Calculated properties

Calculations on Mg$_3$Zn$_4$O$_7$ [#160] with GGA-PBE yield a V/N of 12.3 Å3/atom. Calculations on ScRh$_6$C$_2$Se$_2$ [#6] with BLYP yield a V/N of 16.0 Å3/atom.